{"formula": "Mo4 S7", "sg": "#6", "xc": "r2SCAN+rVV10", "volume [Å³ per atom]": 18.8}
{"formula": "Be2 C5 V4", "sg": "#164", "case": "non-spin-polarized", "xc": "r2SCAN meta-GGA", "volume [Å³ per atom]": 8.3}